DFT results

| compound | system | functional | remark | internuclear distance r between the attacked germanium and the leaving selenium [Å] | internuclear distance r between the attacked germanium and the fluorine of the attacking molecule [Å] | d(F_molecule–H_transferred) [Å] | Se···H distance (leaving atom to transferred atom) [Å] |
|---|---|---|---|---|---|---|---|
| GeSe glass | reaction Ge-Se + HF → Ge-F + H-Se of one molecule with one Ge-Se bond, at one 2.37 Å bond picked for a low transition state, with the attacked Ge bonded to 2 Se and 2 Ge, and the leaving Se to 2 Ge at an angle of 113° to the bond, in the product | r2SCAN+rVV10 | a learned potential made the glass; the attacked bond doesn't fully break | 2.51 | 1.91 | 2.68 | 1.48 |